We ran SevenNet-l3i5 (machine-learned potential) on the (100) facet of t-HfO2 (19.5 Å thick film) and found that its surface energy is 1.1 J/m².
When the (110) surface of TaVRu2 [P4/mmm] (10.3 Å film) is calculated with DFT-LDA (remark: doubtful: it includes the strain energy of another functional's geometry), the surface energy is 3.1 J/m².